Task: estimate the DFT (r2SCAN) result for Mn on Ga's site next to S on N's site in wurtzite GaN (space group P63mc) (net spin 4 μB at charge +1 and 5 μB at charge 0, in a metastable form at charge +1) (remark: such values missed their lab check).
Answer: energy released on relaxing charge state +1 from the equilibrium geometry of charge state 0 to its own 0.57 eV, SHR in charge state +1, from the geometry of charge state 0 12, accepting-mode phonon energy ħΩ for charge state +1, along the +1/0 configuration coordinate 42 meV, energy released on relaxing charge state 0 from the equilibrium geometry of charge state +1 to its own 0.64 eV, SHR in charge state 0, from the geometry of charge state +1 13 and accepting-mode phonon energy ħΩ for charge state 0, along the +1/0 configuration coordinate 42 meV

Q: What does HISS give for In at a substitutional site neighboring Ga at a substitutional site in silicon (Si) (net magnetization 0 μB (q = 0), 1 μB (q = -1)) (remark: such values missed their lab check)?
A: The energy released on relaxing charge state 0 from the equilibrium geometry of charge state -1 to its own is 0.24 eV, the SHR in charge state 0, from the geometry of charge state -1 is 15, the accepting-mode phonon energy ħΩ for charge state 0, along the 0/-1 configuration coordinate is 16 meV, the energy released on relaxing charge state -1 from the equilibrium geometry of charge state 0 to its own is 0.30 eV, the SHR in charge state -1, from the geometry of charge state 0 is 14 and the accepting-mode phonon energy ħΩ for charge state -1, along the 0/-1 configuration coordinate is 21 meV.